Computed values

1. Ga₂AlSbAs₂ (space group C222): r²SCAN (remark: doubtful: the cell and its end members may not have kept one structure) mixing enthalpy with respect to F222 Ga₂AlSb₃ and F222 Ga₂AlAs₃ 28.29 meV per atom
2. Ga4Al2SbAs5 (space group C2): GGA-PBEsol (remark: doubtful: the cell and its end members may not have kept one structure) mixing enthalpy with respect to F222 Ga₂AlSb₃ and F222 Ga₂AlAs₃ 13.34 meV per atom